Simulation summary

| compound | space group | case | method | avg. screening shift (Te 3d5/2) [eV] |
|---|---|---|---|---|
| Rb3ScTe3 | C2/m | element: Te | r2SCAN meta-GGA | 1.45 |